Calculated properties

Crystal  System  Functional  C–H bond length [Å]  Carbon–carbon bond length [Å]  C–Zr bond length [Å]  Vertical offset Δz from the highest non-H atom of the pre-adsorption surface [Å]
bare (-111) surface of monoclinic HfO<sub>2</sub>  C atom (bonded to H, 2 C and Zr; one of 5 alike) of intact adsorbed ZrCp(NMe2)3, surface coverage 0.76 nm⁻²  r²SCAN+rVV10  1.08  1.41  2.59  3.0